Computed values

According to GGA-PBE, CoNi3O4 (space group Cmmm) (+3% strain along the [001] axis, no transverse cell relaxation) has a mean NN distance of 2.104 Å, a shortest bond length from Co to its first coordination sphere of 2.096 Å and a maximum distance from Co to its first-shell neighbors of 2.179 Å.
According to GGA-PBEsol, Zr5Al2C3 (space group R-3m) (-4.5% biaxial strain in the (0001) plane, other dimensions held) has a mean NN distance of 2.365 Å, a shortest bond length from Zr to its first coordination sphere of 2.189 Å and a maximum distance from Zr to its first-shell neighbors of 2.301 Å.
At the GGA-PBEsol level, a two-dimensional (2D) nanosheet of BN (under an in-plane biaxial strain of -0.75%) shows a mean NN distance of 1.435 Å, a geometric thickness (center to center of the outermost atoms) of 0.000 Å, a shortest bond length from B to its first coordination sphere of 1.435 Å and a maximum distance from B to its first-shell neighbors of 1.435 Å.
According to PBE+D3(BJ), HfZr2S5Se (space group P3m1) (shear strain of +4.5% between the [1-100] and [11-20] directions) has a mean NN distance of 2.547 Å, a shortest bond length from Hf to its first coordination sphere of 2.526 Å and a maximum distance from Hf to its first-shell neighbors of 2.566 Å.
According to PBE+D3(BJ), Mo2SSe3 (space group P3m1) (+3.6% strain along the [0001] axis, no transverse cell relaxation) has a mean NN distance of 2.488 Å, a shortest bond length from Se to its first coordination sphere of 2.522 Å and a maximum distance from Se to its first-shell neighbors of 2.531 Å.
According to GGA-PBEsol, CaCd2PSb (space group P3m1) (on the lattice of SrCd2PSb) has a mean NN distance of 2.831 Å and a ⟨dNN⟩ (Ca site, 12-fold coordination) of 3.494 Å.
According to PBE+D3(BJ), PbSi4C7 (space group P-6) (on the lattice of GeSi4C7) has a mean NN distance of 1.662 Å and a ⟨dNN⟩ (Pb site, 3-fold coordination) of 2.122 Å.
According to GGA-PBEsol, CsRbClI (space group P4mm) (-3.6% (001) biaxial strain, out-of-plane dimension fixed) has a mean NN distance of 3.303 Å, a shortest bond length from Rb to its first coordination sphere of 3.187 Å and a maximum distance from Rb to its first-shell neighbors of 3.429 Å.